B2 IrAl; DFT (r2SCAN); shear modulus of elasticity 131 GPa; Young's modulus of elasticity 334 GPa
Ag (metallic silver) (Pmna, no. 53); a learned potential, harmonic, on a structure that the potential relaxed and DFT didn't; wavenumber of the lowest-lying q = 0 optical phonon computed with an ML potential (negative for an unstable mode) -4 cm-1; ω_max(Γ) (MLIP, no LO-TO splitting) 190 cm-1; minimum phonon frequency over cell-doubling q-points with a machine-learned interatomic potential (negative values denote imaginary frequencies) 3 cm-1; phonon ω_max (MLIP) 197 cm-1